Computed values

With HSE06 on r²SCAN geometries, we obtain for an O atom (bonded to 1 In and 3 Zn; 3.85 Å from the defect) at interstitial H (charge -1; as H on metal; nearest metals Zn at 1.6 Å, Zn at 1.9 Å, In at 2.2 Å, Zn at 3.0 Å and In at 3.4 Å) in amorphous In-Zn-O with In:Zn = 1:2 (remark: such values missed their lab check; a learned potential made the glass; usually not the lowest form at this charge) a ¹⁷O quadrupolar coupling constant C_Q of 1.62 MHz.